{"compound": "SnPtS2Te2", "space_group": "P3m1", "method": "rVV10", "remark": "doubtful: it relaxed to a cell whose proportions differ from the given one's by over 8%", "formation energy [eV per atom]": -0.39}
{"compound": "Fe2CoPtNi2", "space_group": "P4mm", "method": "HSE06 hybrid DFT", "remark": "doubtful: it includes the strain energy of another functional's geometry", "formation energy [eV per atom]": -0.14}
{"compound": "Pd2Au3CuSn6", "space_group": "P-3m1", "method": "GGA-PBEsol", "formation energy [eV per atom]": -0.31}
{"compound": "ordered Ba1.5Sr1.5Mg", "space_group": "Immm", "method": "r2SCAN meta-GGA", "formation energy [eV per atom]": -0.02}